DFT results

At the PBEsol level, adsorbed W cluster of size n = 4 on Ti(0001) (lowest form found, unreacted with the surface) (remark: the same calculation in r2SCAN+rVV10 missed its lab check; includes a change of the slab's own moment; rests on an intact structure that is metastable against reacting with the surface; the program warned about an electronic state; the slab's magnetism may be an artefact) shows an energy to detach one atom as an isolated adatom of 1.28 eV.
At the LAK on r2SCAN geometries level, a Zn atom (neighbours O at 1.95, 1.96, 1.97 and 2.08 Å; nearest metal Ga at 3.09 Å; 4.89 Å from the defect) at an O vacancy (charge +1; the missing O was bonded to 1 Ga and 3 Zn; nearest metals Ga at 1.8 Å, Zn at 2.1 Å, Zn at 2.7 Å, Ga at 2.8 Å and Zn at 3.1 Å) in a-GaZnO (Ga:Zn = 1:1) (remark: a learned potential made the glass; this form is never the stable one in HSE06) shows a net s spin on the atom (in its PAW sphere) of 0.003 electrons, a net p spin on the atom (in its PAW sphere) of 0.002 electrons and a net d spin on the atom (in its PAW sphere) of 0.003 electrons.
At the PBE0-D3(BJ)/SMD//B3LYP-D4 with no outer waters level, the aqueous conversion of [Cu(C2H3O2)2]⁻ (linear, singlet, ligand bound by 2 carboxyl O) to [Cu(C2H3O2)2(H2O)]⁻ (T-shaped, singlet, ligand bound by 2 carboxyl O) (balanced by liquid water; ligand, in any protonation state: acetate) (remark: not checked against measurements) shows a standard Gibbs energy change at 25 °C of 22.8 kJ/mol.
According to PBEsol at r2SCAN's lattice, Li on Zn's site next to interstitial H in InGaZnO4 [P2/m] (Ga and Zn ordered in rows, charge 0, C1 symmetry, local vibrational mode: the highest of 3, mainly a stretch of O-H) (remark: rough, as the stretch pulls hard on its neighbours) has a harmonic wavenumber of 2715 cm-1.
At the RPBE ΔSCF on r2SCAN+rVV10 geometries level, a surface Ru atom (bonded to O and 9 Ru, and to 2 C of the adsorbate; 0.9 Å below the adsorbate-free surface's top heavy atom) beside the adsorbed product of the step Ru(dmbd)(CO)3 → C9H9O3Ru* + H* (Ru(dmbd)(CO)3 dissociates at a C-H bond of one of the diene's methyls; dmbd = 2,3-dimethylbutadiene) on Ru(0001), with a quarter layer of O in hcp hollows (2×2) (coverage 0.99 per nm²) (remark: its lab check passed, but had no case like this; the product may have lower forms) shows a core-level Ru 3d5/2 binding energy (from the Fermi level, calibrated to one measured line) of 280.18 eV and a core-level Ru 3d5/2 binding-energy shift (relative to the substrate's own line) of 0.19 eV.
At the r2SCAN level, F_{i} migration in TaN [P-6m2, no. 187] (at the highest saddle for diffusion along [001], F next to 3 N and 6 Ta) shows a shortest F-N distance of 2.01 Å, a shortest F-Ta distance of 2.26 Å, a distance of F from the nearest ideal N site of 1.70 Å and a length of F's hop of 2.89 Å.
According to r2SCAN, the bcc Mo(110) / 7.5 N atoms per nm² / CsCl-type NiAl(110) junction (listed from the bottom up, matched at 9:6 surface cells, strained by up to 2.5%, each crystal's close-packed rows turned from the last one's by 16°) (remark: an idealized interface; a lower structure may exist) has a mean Bader charge of the interlayer's N atoms of -1.51 e, a shortest N-Al distance of 2.96 Å, a shortest N-Ni distance of 3.23 Å and a shortest N-Mo distance of 2.01 Å.
At the transition-state theory on RPBE//r2SCAN+rVV10 level, the reaction O-H* + AlMe2(OiPr) → O-AlMe(OiPr)* + CH4 (first ligand exchange) on a-SiO2 surface, OH coverage 4.1 nm⁻² (1.45 nm² cell) (remark: r2SCAN+rVV10 missed its lab check on barriers; one patch of a glass that a learned potential made; the reference surface relaxed to a lower form) shows a log10 of the rate constant of crossing the barrier in s⁻¹ (from the adsorbed state, 100 °C) of 11.7.
At the r2SCAN+rVV10 level, a slab model of the antipolar orthorhombic Pbca HfO2 (100) surface (free-standing, 6 cation layers) (indexed on a 10.0 × 5.2 × 5.0 Å cell, at -3% biaxial strain, bare) (remark: not checked against measurements; it may have no barrier to the lower form; only metastable) shows a surface stress along the cell's 4.89 Å edge (positive if tensile) of 4.06 N/m, a surface stress perpendicular to the cell's 4.89 Å edge (positive if tensile) of 5.41 N/m and a magnitude of the shear surface stress along the cell's 4.89 Å edge of 3.70 N/m.
According to r2SCAN-D4/SMD//B3LYP-D4, the wet-etch step in which aqueous OH⁻ breaks the B-O bond of the B2O3 cluster model B(OH)2-OB(OH)2 (3 further explicit waters, etchant at 1 mol/L, associative path) (remark: this method missed its lab check; the change with temperature is unreliable) has a log10 of the Eyring rate per bond in s⁻¹ (80 °C, 1 mol/L of etchant) of 7.0.
At the r2SCAN level, a free-standing (100) nanofilm (thickness 2.19 nm) of PtAl [P213, no. 198] (18 atomic layers, both faces Al/Pt-terminated and cut 0.92 Å above the next Al/Pt layer) shows a density of states at the Fermi level of 0.138 states/(eV atom).
According to r2SCAN+rVV10, the band of the symmetric N-H stretch of weakly hydrogen-bonded NH2 bonded to Si (one mode per cell) at the reacting site before the step N-H* + SiH2I2 → N-SiH2I* + HI on NH2/NH-terminated β-Si3N4(0001) (6.0 NH2 nm⁻², 6.0 NH nm⁻²) (1.5 nm² cell) has a mean length of the stretching bonds of 1.011 Å, a Cartesian force constant between the bond's two atoms (along the bond) of 41.9 eV/Å² and a hydrogen-bond length from H to N of 2.24 Å.
According to r2SCAN+rVV10, a rearranged model of OH-containing a-Al2O3 with HCl adsorbed at an areal density of 7.2 nm⁻² (1.11 nm² cell) (remark: a rebuilt layer, which a real surface needn't reach; one patch of a glass that a learned potential made) has a mean Bader charge (added H bonded to 1 O) of 0.63 e and a mean H-O bond length (added H bonded to 1 O) of 0.986 Å.
According to RPBE//r2SCAN+rVV10, the reaction PHC(CH3)3* → PC(CH3)3* + H* (decomposition of an adsorbed fragment; the group's H moves to a surface Si atom that is three or more bonds from its site, and its P atom bonds to a surface Si atom that is two bonds from its site) at the two atoms of one dimer (Si-PHC(CH3)3 and Si-H) on otherwise uncovered silicon (001) surface with 2×1 periodicity (2.36 nm² cell) (remark: r2SCAN+rVV10 missed its lab check on barriers) has an activation barrier of 0.73 eV and a reverse barrier of 1.02 eV.
According to RPBE//r2SCAN+rVV10, the reaction BuNH2 → C4H10N* + H* (by N-H scission; BuNH2 = butylamine) on bare Mo(110) surface (1.12 nm² cell) (remark: r2SCAN+rVV10 missed its lab check on barriers) has an activation barrier (from the adsorbed state) of 0.96 eV and a transition-state energy (relative to the separated reactants) of 0.59 eV.
At the rev-vdW-DF2//r2SCAN+rVV10 level, the reaction O(g) → O(surface) on O-adsorbed NiAl(110) (θ = 8.7 O/nm², initially adsorbate-free surface) (0.92 nm² cell) (remark: r2SCAN+rVV10 missed its lab check; a rebuilt layer, which a real surface needn't reach; r2SCAN+rVV10's magnetism here may be an artefact) shows a mean reaction energy (from zero up to this coverage) of -6.80 eV.